low-density a-InGaZnO4 model with ρ = 5.24 g·cm⁻³, O atom (bonded to 2 In and 1 Ga; to 3 In and 1 Ga without the defect; 2.87 Å from the defect) at an O vacancy holding one H (charge -1; as H on metal; the missing O was bonded to 2 In and 1 Ga; nearest metals In at 1.6 Å, In at 2.0 Å, In at 2.9 Å, In at 3.5 Å and Ga at 3.5 Å) by r²SCAN (remark: not checked against measurements; a learned potential made the glass; metals trap two of the electrons, and in HSE06 such forms are almost never as stable as charge +1; without the cell's charged background, about 0.2 eV higher per unit of positive charge; with the core hole its sign may differ) -> initial-state ΔBE(O 1s) vs. the O mean in the defect-free film -0.46 eV, O 1s BE shift (initial state only, same atom, defective minus pristine) -0.77 eV